Simulation summary

PBEsol predicts that Nb2TiVO8 in Cm (+1.5% uniaxial strain along [010]) has a volume of 12.6 Å³/atom.
PBE predicts that Au2In in Amm2 (-3% biaxial strain in the (001) plane) has a volume of 20.1 Å³/atom.